Computed values

gas-phase silylation NbH3Cp2 + SiH4 → NbH2(SiH3)Cp2 + H2 by ωB97X-D3(BJ) → d(Nb–Si) of the new bond in the first product 2.55 angstrom, Nb–Si Mayer bond order in the first product (new bond) 0.87, Hirshfeld partial charge on the Nb atom of the first product 0.39 e, distance between the two newly bonded H atoms in the second product 0.76 angstrom, Mayer bond order (MBO) of the H–H bond formed in the second product 1.00